| Compound | Symmetry | Theory | Result |
|---|---|---|---|
| trigonal TiSi₄C₅ | P3m1 | r²SCAN | calculated smallest direct gap 1.427 eV |
| tetragonal Li₂Cu | P4/mmm | MACE-MPA-0 (machine-learned potential) | shear modulus (Hill average) 12.03 GPa; Young's modulus (Hill average) 31.56 GPa; elastic constant C11 50.65 GPa; elastic constant C12 13.07 GPa; elastic constant C13 22.07 GPa; elastic constant C33 36.23 GPa |